2H-aluminium nitride, Ge_Al-Ga_Al complex, charge 0, spin 1/2, about Cs symmetry, nucleus: N with 3 Al at 1.86 to 1.89 Å and 1 Ge at 1.99 Å, 1.99 Å from the atom with the most spin | PBEsol on HSE06 geometries (remark: this charge is never the stable one) | isotropic ¹⁴N hyperfine coupling a: 68.5 MHz | axial ¹⁴N hyperfine coupling b (A∥ = a + 2b): 4.77 MHz | quadrupole coupling eQVzz/h of ¹⁴N: 1.52 MHz | net spin on the atom (in its Voronoi cell): 0.118 electrons